Relaxed structures from a DFT study of these cases:
- N on Si's site with added H near the interface of Si3N4 on Si(001)
- N on Si's site near the interface of Si3N4 on Si(001)

They can include metastable forms and reference structures, such as a clean host or a free molecule. Learned potentials proposed many of the starting structures, and made any amorphous part.

A periodic cell (H19N73Si162, charge +2), relaxed in r2SCAN:
254
Lattice="11.5491 0 0 0 11.5491 0 0.5542 0.4135 28.1478" pbc="T T T"
N 6.862 3.517 0.026
Si 6.571 8.939 0.049
N 11.405 5.018 0.086
N 6.56 10.628 0.12
H 0.103 5.985 0.265
N 4.042 3.928 0.459
N 4.16 0.207 0.569
Si 9.719 0.445 0.8
Si 9.929 4.54 0.977
Si 9.729 8.454 0.969
Si 2.483 3.452 1.144
Si 5.644 3.785 1.214
Si 2.551 11.507 1.237
Si 2.816 7.708 1.332
Si 5.648 11.4 1.413
Si 5.215 7.817 1.548
Si 9.969 2.351 2.222
Si 2.125 5.647 2.349
Si 9.771 6.37 2.375
Si 5.887 5.791 2.514
Si 9.635 10.185 2.489
Si 5.993 1.901 2.579
Si 2.161 9.62 2.581
Si 2.267 1.791 2.704
Si 5.721 9.659 2.935
Si 8.038 2.135 3.73
Si 0.179 6.026 3.707
Si 0.199 2.12 3.795
Si 7.879 6.024 3.776
Si 0.093 9.852 3.782
Si 3.966 5.747 3.892
Si 7.832 9.818 3.963
Si 4.145 1.904 4.057
Si 3.84 9.706 4.225
Si 0.175 4.079 5.117
Si 7.929 4.051 5.122
Si 0.157 0.195 5.206
Si 7.895 0.242 5.236
Si 0.151 7.887 5.159
Si 4.043 3.899 5.303
Si 3.944 7.669 5.327
Si 7.859 7.851 5.257
Si 4 0.094 5.498
Si 9.822 4.025 6.531
Si 9.804 0.147 6.625
Si 2.057 3.998 6.564
Si 6.016 3.999 6.561
Si 2.008 7.806 6.619
Si 5.932 7.798 6.604
Si 9.802 7.809 6.598
Si 2.007 0.168 6.695
Si 6.009 0.152 6.689
Si 9.803 2.125 7.94
Si 2.03 2.123 7.987
Si 5.97 2.116 7.981
Si 2.042 5.89 7.967
Si 5.963 5.89 7.967
Si 9.802 5.882 7.994
Si 2.051 9.727 7.973
Si 5.971 9.715 7.972
Si 9.798 9.734 7.983
Si 3.999 2.12 9.291
Si 7.89 2.122 9.334
Si 3.999 5.918 9.282
Si 4.01 9.709 9.282
Si 11.687 2.123 9.365
Si 7.854 5.88 9.361
Si 11.725 5.866 9.383
Si 7.864 9.696 9.365
Si 11.717 9.704 9.378
Si 4.005 11.671 10.544
Si 7.882 0.16 10.612
Si 11.705 11.704 10.637
Si 3.986 4.038 10.679
Si 4.002 7.797 10.7
Si 7.831 3.993 10.794
Si 11.737 3.99 10.818
Si 7.854 7.766 10.762
Si 11.72 7.765 10.767
Si 2.123 11.671 11.931
Si 5.91 11.684 11.893
Si 9.787 11.648 11.976
Si 5.817 4.008 12.138
Si 9.784 4.044 12.123
Si 9.784 7.748 12.118
Si 2.119 7.76 12.134
Si 5.89 7.754 12.114
Si 2.178 4.009 12.183
Si 5.692 1.972 13.335
Si 9.794 2.033 13.274
Si 9.786 9.731 13.346
Si 2.054 9.794 13.313
Si 5.974 9.805 13.259
Si 2.313 1.963 13.373
Si 5.839 5.869 13.635
Si 9.784 5.899 13.616
Si 2.143 5.889 13.67
N 4.011 1.838 14.452
Si 7.754 1.993 14.522
Si 4.034 10.065 14.51
Si 11.805 1.991 14.59
Si 7.856 9.722 14.665
Si 11.693 9.766 14.704
H 4.018 2.747 14.932
Si 7.792 5.847 14.946
Si 11.742 5.919 15.007
Si 4.002 6.011 15.233
Si 3.989 0.475 15.878
Si 7.87 11.704 15.908
Si 4.095 8.306 15.96
Si 11.604 11.712 16.012
Si 7.827 3.732 16.061
Si 11.72 3.776 16.079
Si 7.758 7.881 16.16
Si 11.815 7.986 16.248
H 9.598 9.807 17.125
Si 1.956 0.307 17.339
Si 9.671 0.677 17.294
Si 9.78 3.136 17.274
Si 9.726 8.321 17.317
Si 6.022 11.799 17.292
Si 3.969 4.328 17.446
Si 5.876 8.602 17.422
Si 2.334 8.728 17.363
Si 6.187 3.242 17.688
Si 1.749 3.328 17.771
N 5.926 10.233 18.087
N 2.146 10.318 18.201
N 6.286 1.574 18.436
N 1.603 1.664 18.47
N 2.758 7.447 18.496
N 5.626 7.474 18.726
N 9.799 4.003 18.856
N 1.273 4.574 18.932
H 11.567 7.211 18.877
H 6.522 10.235 18.921
N 6.688 4.367 18.956
H 6.448 6.951 19.011
N 4.009 5.074 19.232
Si 4.165 6.902 19.367
N 11.154 9.909 19.406
Si 9.937 11.165 19.409
Si 1.341 7.367 19.503
Si 9.837 8.727 19.62
Si 8.248 4.079 19.685
Si 11.294 4.262 19.766
Si 1.269 10.193 19.751
Si 0.783 1.381 20.056
N 8.775 10.088 20.136
N 10.676 0.885 20.226
Si 6.437 1.679 20.208
Si 5.409 4.288 20.172
Si 2.389 4.913 20.26
H 10.05 1.65 20.456
N 1.669 8.767 20.489
N 7.837 2.623 20.605
N 0.522 2.95 20.647
N 5.117 2.705 20.674
N 1.724 6.369 20.789
H 4.037 10.32 20.837
N 1.611 11.556 20.788
N 9.302 7.761 20.977
H 6.152 8.693 20.998
N 8.402 5.051 21.1
N 4.131 7.136 21.122
N 10.952 5.073 21.273
N 6.005 0.558 21.483
Si 2.572 7.757 21.503
N 5.761 5.143 21.599
H 6.526 5.806 21.554
Si 8.367 9.22 21.609
N 3.111 4.388 21.742
Si 9.604 6.162 21.697
N 6.636 9.221 21.721
N 4.003 10.399 21.856
Si 11.261 3.491 22.048
Si 8.322 3.581 21.999
Si 4.905 1.789 22.148
Si 4.279 5.714 22.2
Si 2.669 11.476 22.221
N 3.189 1.583 22.33
Si 5.715 10.569 22.291
N 9.803 2.762 22.369
H 11.597 8.81 22.536
Si 2.524 3.109 22.806
H 11.038 11.558 22.796
N 11.318 7.97 23.033
N 2.428 8.088 23.089
N 0.846 3.046 23.201
N 8.98 9.532 23.233
N 9.308 6.414 23.424
N 8.008 3.8 23.7
N 8.239 0.935 23.849
N 5.459 2.025 23.798
Si 9.835 8.079 23.84
N 2.116 10.841 23.789
N 10.909 11.514 23.806
Si 9.123 2.401 23.901
N 4.235 5.948 23.893
Si 1.122 7.43 23.916
N 6.068 10.817 23.992
N 1.381 5.785 24.057
H 4.456 7.917 24.225
Si 9.246 11.073 24.183
N 3.116 3.536 24.33
Si 2.688 9.25 24.309
Si 6.606 0.873 24.442
H 0.619 5.276 24.501
Si 8.405 5.318 24.484
Si 2.84 5.2 24.737
N 4.322 8.821 24.667
Si 12.007 2.744 24.831
Si 0.817 11.538 24.77
N 7.056 6.295 24.875
Si 5.508 5.638 25.012
N 10.301 2.509 25.058
Si 4.482 2.789 25.056
N 1.423 8.432 25.307
Si 5.576 9.761 25.283
N 1.317 1.486 25.518
N 10.116 8.393 25.555
N 5.248 4.135 25.775
N 11.964 4.09 25.882
N 8.823 10.83 25.855
N 9.123 4.87 26.01
N 11.913 10.708 26.141
N 6.588 1 26.182
Si 10.326 3.717 26.245
N 3.938 1.73 26.303
N 6.995 8.832 26.275
Si 11.684 9.031 26.26
Si 6.78 7.07 26.44
Si 8.833 9.217 26.358
N 2.825 5.328 26.471
N 4.751 10.575 26.504
N 5.2 6.514 26.555
Si 2.319 1.712 26.938
Si 5.044 0.626 26.995
H 4.055 10.026 26.992
Si 8.011 11.93 27.033
Si 4.453 5.055 27.065
Si 1.425 4.571 27.153
H 10.294 3.237 27.623
Si 8.588 5.068 27.682
N 7.799 6.571 27.683
Si 12.009 11.069 27.824
N 9.045 1.321 27.899
N 2.065 3.176 27.93
H 2.989 8.302 28.049
N 11.615 9.239 28.024
N 2.046 11.878 27.99
H 7.76 2.963 28.123
H 8.391 7.298 28.074
N 8.853 8.99 28.065

A periodic cell (H19N73Si162, charge +2), relaxed in r2SCAN:
254
Lattice="11.5491 0 0 0 11.5491 0 0.5542 0.4135 28.1478" pbc="T T T"
N 6.88 3.533 0.029
Si 6.573 8.954 0.024
N 11.427 5.015 0.115
N 6.58 10.645 0.126
H 0.086 5.999 0.242
N 4.051 3.925 0.463
N 4.17 0.219 0.574
Si 9.733 0.436 0.799
Si 9.732 8.467 0.944
Si 9.935 4.54 0.966
Si 2.494 3.445 1.136
Si 5.653 3.792 1.208
Si 2.561 11.515 1.228
Si 2.822 7.715 1.325
Si 5.659 11.406 1.409
Si 5.223 7.829 1.532
Si 9.97 2.351 2.236
Si 2.134 5.652 2.35
Si 9.771 6.379 2.38
Si 5.889 5.801 2.506
Si 9.64 10.172 2.504
Si 6.003 1.909 2.581
Si 2.166 9.62 2.583
Si 2.277 1.797 2.713
Si 5.724 9.658 2.933
Si 8.044 2.134 3.737
Si 0.187 6.015 3.696
Si 0.211 2.115 3.796
Si 7.881 6.022 3.77
Si 0.099 9.847 3.78
Si 3.975 5.745 3.891
Si 7.829 9.817 3.966
Si 4.158 1.903 4.058
Si 3.844 9.711 4.223
Si 0.18 4.08 5.127
Si 7.933 4.053 5.128
Si 0.163 0.192 5.21
Si 7.902 0.241 5.24
Si 0.156 7.88 5.16
Si 4.049 3.9 5.311
Si 3.957 7.665 5.33
Si 7.863 7.846 5.258
Si 4.009 0.091 5.504
Si 9.83 4.013 6.532
Si 9.81 0.138 6.62
Si 2.066 3.989 6.572
Si 6.027 3.989 6.568
Si 2.015 7.799 6.615
Si 5.941 7.79 6.607
Si 9.806 7.788 6.589
Si 6.019 0.144 6.69
Si 2.014 0.164 6.695
Si 9.809 2.112 7.939
Si 2.035 2.113 7.996
Si 5.977 2.103 7.987
Si 2.048 5.887 7.974
Si 5.97 5.882 7.975
Si 9.807 5.87 7.998
Si 2.059 9.724 7.972
Si 5.982 9.709 7.973
Si 9.806 9.717 7.961
Si 4.01 2.103 9.295
Si 7.904 2.102 9.334
Si 4.008 5.906 9.284
Si 4.02 9.697 9.277
Si 7.887 9.675 9.347
Si 11.687 2.106 9.364
Si 11.726 5.844 9.39
Si 7.866 5.851 9.37
Si 11.71 9.684 9.356
Si 4.012 11.655 10.547
Si 7.899 11.678 10.596
Si 11.701 11.676 10.617
Si 3.993 4.025 10.675
Si 4.011 7.791 10.692
Si 7.866 7.755 10.748
Si 7.826 3.96 10.804
Si 11.752 3.965 10.826
Si 11.728 7.763 10.755
Si 2.102 11.659 11.905
Si 5.943 11.672 11.872
Si 9.796 11.645 11.975
Si 5.818 3.946 12.147
Si 9.79 4.027 12.125
Si 2.123 7.743 12.119
Si 5.909 7.732 12.096
Si 9.795 7.744 12.114
Si 2.196 3.953 12.183
Si 5.978 9.785 13.232
Si 9.799 2.023 13.301
Si 9.8 9.732 13.346
Si 2.071 9.784 13.294
Si 2.43 1.902 13.383
Si 5.578 1.903 13.357
Si 5.847 5.844 13.59
Si 2.154 5.867 13.622
Si 9.792 5.895 13.605
N 4.012 1.548 14.22
Si 7.708 1.996 14.514
Si 4.051 9.995 14.521
Si 0.314 1.994 14.578
Si 7.853 9.723 14.657
Si 11.719 9.761 14.704
Si 7.792 5.843 14.929
Si 11.766 5.91 14.986
Si 4.01 5.947 15.164
H 3.928 3.137 15.598
Si 4.001 0.493 15.727
Si 4.106 8.219 15.93
Si 7.875 11.711 15.896
Si 11.622 11.725 15.997
Si 7.843 3.735 16.058
Si 11.748 3.781 16.075
Si 7.767 7.882 16.148
Si 11.844 7.977 16.239
Si 3.983 4.016 16.794
H 9.613 9.802 17.096
Si 2.013 0.337 17.306
Si 5.98 0.296 17.253
Si 9.684 0.697 17.27
Si 9.805 3.164 17.256
Si 9.746 8.319 17.306
Si 5.864 8.604 17.413
Si 2.385 8.731 17.368
Si 6.155 3.314 17.657
Si 1.826 3.396 17.751
N 5.866 10.263 18.015
N 2.175 10.34 18.173
N 6.238 1.616 18.405
N 1.652 1.701 18.431
N 2.795 7.491 18.528
N 9.825 4.03 18.839
N 5.652 7.534 18.761
N 1.339 4.602 18.947
H 11.604 7.247 18.899
N 6.675 4.402 18.95
H 6.47 6.981 18.995
H 6.262 10.267 18.957
N 4.042 5.176 19.444
Si 4.2 6.911 19.415
N 11.184 9.925 19.379
Si 9.963 11.178 19.379
Si 1.38 7.399 19.528
Si 9.868 8.744 19.61
Si 8.25 4.105 19.651
Si 11.343 4.289 19.749
Si 1.299 10.219 19.732
Si 0.817 1.414 20.013
N 8.813 10.109 20.127
N 10.708 0.911 20.167
Si 6.424 1.729 20.183
Si 5.398 4.366 20.195
Si 2.483 4.966 20.268
H 10.079 1.685 20.356
N 1.693 8.813 20.509
N 7.851 2.64 20.57
N 0.532 2.962 20.634
N 5.132 2.76 20.688
N 1.764 6.41 20.816
N 1.636 11.592 20.764
H 4.016 10.284 20.861
N 9.322 7.782 20.97
N 8.418 5.067 21.075
H 6.128 8.661 21.07
N 4.186 7.232 21.19
N 10.973 5.092 21.263
N 6.004 0.598 21.472
Si 2.61 7.8 21.517
H 6.548 5.833 21.639
Si 8.376 9.244 21.583
N 5.798 5.154 21.679
Si 9.617 6.173 21.673
N 6.647 9.266 21.705
N 3.103 4.428 21.807
N 4.007 10.428 21.873
Si 11.27 3.502 22.027
Si 8.327 3.598 21.967
Si 4.909 1.835 22.138
Si 4.298 5.755 22.218
Si 2.675 11.514 22.211
N 3.195 1.616 22.344
Si 5.721 10.609 22.273
N 9.807 2.777 22.354
H 11.606 8.803 22.494
Si 2.524 3.144 22.821
H 11.042 11.582 22.793
N 11.322 7.993 23.034
N 2.423 8.118 23.104
N 0.84 3.064 23.204
N 8.98 9.556 23.223
N 9.303 6.436 23.406
N 8.018 3.822 23.681
N 8.24 0.959 23.848
N 5.46 2.055 23.804
Si 9.833 8.1 23.818
N 2.114 10.873 23.789
N 10.907 11.538 23.802
Si 9.127 2.427 23.88
N 4.226 5.978 23.925
Si 1.123 7.455 23.917
N 6.068 10.848 23.988
N 1.372 5.813 24.089
H 4.441 7.939 24.246
Si 9.243 11.095 24.166
Si 2.685 9.281 24.305
Si 6.607 0.904 24.434
N 3.096 3.551 24.367
H 0.6 5.302 24.506
Si 8.402 5.34 24.458
Si 2.835 5.224 24.746
N 4.315 8.847 24.685
Si 12.005 2.762 24.827
Si 0.813 11.558 24.762
N 7.054 6.313 24.879
Si 5.506 5.654 25.016
N 10.296 2.528 25.054
Si 4.48 2.811 25.056
N 1.425 8.457 25.314
Si 5.575 9.79 25.269
N 1.307 1.501 25.528
N 10.115 8.407 25.545
N 5.255 4.149 25.787
N 8.829 10.85 25.848
N 11.959 4.096 25.903
N 9.121 4.897 25.998
N 11.903 10.729 26.139
N 6.599 1.022 26.186
Si 10.316 3.737 26.231
Si 11.679 9.048 26.243
N 3.943 1.743 26.309
N 7.003 8.85 26.278
Si 8.838 9.235 26.34
Si 6.785 7.084 26.438
N 2.828 5.344 26.491
N 4.779 10.59 26.521
N 5.21 6.526 26.578
Si 2.322 1.721 26.927
Si 5.056 0.647 26.991
H 4.049 10.053 26.969
Si 8.022 11.945 27.021
Si 4.458 5.066 27.067
Si 1.433 4.577 27.157
H 10.242 3.271 27.621
Si 8.592 5.091 27.664
N 7.803 6.591 27.691
Si 12.02 11.072 27.815
N 9.058 1.321 27.913
N 2.069 3.179 27.937
H 2.985 8.303 28.044
N 11.623 9.247 28.018
N 2.052 11.887 27.991
H 7.763 2.977 28.104
H 8.408 7.316 28.065
N 8.86 9.01 28.055

A periodic cell (H19N73Si162, charge -2), relaxed in r2SCAN:
254
Lattice="11.5491 0 0 0 11.5491 0 0.5542 0.4135 28.1478" pbc="T T T"
N 6.856 3.53 0.013
Si 6.561 8.945 0.048
N 11.393 5.025 0.079
N 6.547 10.633 0.108
H 0.133 5.97 0.301
N 4.04 3.927 0.453
N 4.159 0.22 0.562
Si 9.71 0.45 0.801
Si 9.917 4.56 0.98
Si 9.717 8.459 0.972
Si 2.482 3.457 1.144
Si 5.644 3.795 1.212
Si 2.55 11.515 1.235
Si 2.835 7.722 1.332
Si 5.648 11.413 1.41
Si 5.226 7.824 1.555
Si 9.976 2.367 2.217
Si 2.145 5.663 2.349
Si 9.782 6.388 2.383
Si 5.907 5.798 2.519
Si 9.647 10.2 2.485
Si 6.004 1.916 2.576
Si 2.183 9.634 2.578
Si 2.277 1.802 2.701
Si 5.739 9.675 2.93
Si 8.05 2.159 3.727
Si 0.206 6.046 3.705
Si 0.215 2.143 3.787
Si 7.896 6.045 3.79
Si 0.122 9.875 3.77
Si 3.986 5.767 3.897
Si 7.847 9.84 3.962
Si 4.158 1.928 4.052
Si 3.863 9.725 4.223
Si 0.222 4.101 5.118
Si 7.967 4.071 5.137
Si 0.213 7.917 5.147
Si 0.199 0.218 5.198
Si 7.927 0.267 5.234
Si 4.076 3.92 5.313
Si 3.978 7.693 5.336
Si 7.893 7.883 5.271
Si 4.034 0.117 5.493
Si 9.88 4.053 6.534
Si 9.852 0.176 6.609
Si 2.099 4.017 6.586
Si 6.051 4.027 6.576
Si 2.053 7.83 6.639
Si 5.959 7.83 6.623
Si 9.874 7.849 6.571
Si 2.047 0.191 6.7
Si 6.042 0.182 6.69
Si 9.889 2.143 7.929
Si 2.095 2.138 8.007
Si 6.019 2.139 7.993
Si 2.1 5.917 7.985
Si 6.004 5.919 7.986
Si 9.891 5.94 7.957
Si 2.112 9.758 7.988
Si 6.006 9.756 7.989
Si 9.889 9.769 7.953
Si 4.058 2.139 9.325
Si 7.977 2.143 9.302
Si 4.043 5.933 9.327
Si 7.952 5.955 9.305
Si 7.955 9.707 9.303
Si 4.05 9.772 9.335
Si 0.208 2.14 9.392
Si 0.234 5.898 9.396
Si 0.239 9.771 9.399
Si 8.014 11.693 10.538
Si 4.071 0.181 10.643
Si 0.304 0.204 10.728
Si 4.057 4.042 10.729
Si 7.983 4.071 10.687
Si 4.038 7.84 10.722
Si 0.299 4.016 10.835
Si 0.215 7.822 10.761
Si 7.902 7.818 10.751
Si 6.087 11.698 11.824
Si 6.025 4.103 11.991
Si 9.873 11.663 11.969
Si 2.237 0.301 12.137
Si 9.875 4.066 12.101
Si 2.136 7.84 12.136
Si 5.941 7.821 12.116
Si 9.828 7.774 12.114
Si 2.249 3.994 12.267
Si 6.149 2.076 13.105
Si 9.898 2.049 13.264
Si 2.103 9.859 13.349
Si 5.985 9.878 13.278
Si 9.814 9.751 13.357
Si 5.897 5.889 13.541
Si 9.819 5.914 13.601
Si 2.149 5.951 13.6
Si 2.358 2.118 13.776
H 5.008 2.011 14.038
Si 7.964 2.01 14.517
Si 11.758 2.012 14.64
Si 4.053 10.179 14.588
Si 7.871 9.739 14.671
Si 11.719 9.784 14.722
Si 7.807 5.841 14.919
Si 11.768 5.919 15
Si 4.015 5.881 15.081
N 3.388 2.125 15.293
Si 4.077 8.283 15.92
Si 7.82 11.717 15.91
Si 3.832 0.54 16.06
Si 7.817 3.734 16.061
Si 11.669 3.788 16.12
Si 7.737 7.87 16.143
Si 11.587 11.715 16.051
Si 11.824 7.976 16.247
Si 3.794 3.488 16.454
H 9.583 9.791 17.162
Si 9.624 0.68 17.3
Si 9.74 3.145 17.273
Si 9.71 8.298 17.297
Si 5.927 11.763 17.29
Si 5.834 8.553 17.416
Si 2.337 8.69 17.386
Si 1.93 11.774 17.425
Si 6.09 3.152 17.584
Si 1.74 3.272 17.757
N 5.926 10.183 18.087
N 2.079 10.239 18.282
N 6.26 1.52 18.444
N 1.53 1.61 18.515
N 2.741 7.437 18.543
N 5.614 7.42 18.731
H 6.376 6.755 18.825
H 6.618 10.186 18.844
N 9.757 3.99 18.871
N 6.588 4.295 18.899
H 11.548 7.18 18.91
N 1.289 4.515 18.951
N 3.978 5.092 19.408
Si 4.151 6.829 19.383
Si 9.877 11.15 19.408
Si 1.326 7.333 19.533
N 11.09 9.887 19.459
Si 8.169 4.053 19.641
Si 9.784 8.705 19.6
Si 11.282 4.236 19.753
Si 1.205 10.14 19.799
Si 0.71 1.346 20.071
Si 5.323 4.273 20.144
N 8.699 10.06 20.114
Si 6.383 1.666 20.187
Si 2.435 4.89 20.246
N 10.603 0.838 20.291
H 9.984 1.623 20.466
N 7.779 2.614 20.607
N 1.6 8.725 20.559
N 5.061 2.678 20.672
N 0.447 2.912 20.659
N 1.718 6.329 20.812
N 1.541 11.522 20.831
H 3.973 10.24 20.867
N 9.265 7.752 20.981
H 6.101 8.657 21.03
N 8.348 5.043 21.063
N 4.135 7.155 21.172
N 10.914 5.065 21.266
N 5.968 0.547 21.492
Si 2.558 7.713 21.521
N 5.747 5.067 21.631
H 6.49 5.751 21.565
Si 8.319 9.205 21.588
Si 9.555 6.14 21.663
N 6.591 9.201 21.739
N 3.058 4.363 21.797
N 3.962 10.386 21.878
Si 11.214 3.489 22.042
Si 8.259 3.585 21.976
Si 4.859 1.782 22.136
Si 4.263 5.685 22.189
Si 2.624 11.462 22.225
Si 5.676 10.563 22.282
N 3.145 1.563 22.361
N 9.748 2.78 22.372
H 11.581 8.735 22.45
Si 2.478 3.098 22.821
H 11.014 11.559 22.793
N 11.295 7.968 23.047
N 2.401 8.066 23.112
N 0.794 3.038 23.211
N 8.945 9.532 23.22
N 9.265 6.411 23.403
N 7.96 3.806 23.698
N 8.206 0.936 23.845
N 5.423 2.022 23.797
Si 9.801 8.078 23.816
N 2.085 10.826 23.809
N 10.879 11.514 23.803
Si 9.077 2.414 23.892
N 4.205 5.931 23.898
Si 1.091 7.423 23.927
N 6.035 10.814 23.992
N 1.341 5.779 24.088
H 4.431 7.917 24.223
Si 9.214 11.072 24.165
Si 2.658 9.235 24.313
Si 6.571 0.873 24.429
N 3.063 3.517 24.36
H 0.58 5.265 24.522
Si 8.372 5.322 24.465
Si 2.812 5.191 24.734
N 4.293 8.811 24.686
Si 11.964 2.732 24.834
Si 0.785 11.528 24.77
N 7.024 6.296 24.873
Si 5.479 5.631 25.004
N 10.254 2.508 25.059
Si 4.45 2.784 25.051
N 1.395 8.421 25.324
Si 5.549 9.76 25.28
N 1.278 1.477 25.527
N 10.086 8.387 25.543
N 5.225 4.127 25.774
N 8.798 10.827 25.841
N 11.931 4.069 25.902
N 9.101 4.885 25.996
N 11.877 10.704 26.144
N 6.57 1.003 26.174
Si 10.286 3.718 26.24
N 3.916 1.718 26.299
N 6.974 8.832 26.269
Si 11.654 9.026 26.259
Si 8.81 9.216 26.346
Si 6.754 7.07 26.432
N 2.804 5.324 26.474
N 4.738 10.573 26.51
N 5.179 6.508 26.556
Si 2.299 1.706 26.933
Si 5.032 0.627 26.992
H 4.041 10.028 26.999
Si 7.997 11.93 27.021
Si 4.434 5.049 27.06
Si 1.408 4.563 27.154
H 10.224 3.251 27.621
Si 8.581 5.085 27.673
N 7.782 6.581 27.671
Si 11.994 11.066 27.825
N 9.038 1.313 27.887
N 2.057 3.172 27.928
H 3.008 8.323 28.048
N 11.601 9.234 28.022
N 2.038 11.872 27.986
H 7.751 2.976 28.109
H 8.367 7.312 28.066
N 8.841 8.997 28.056
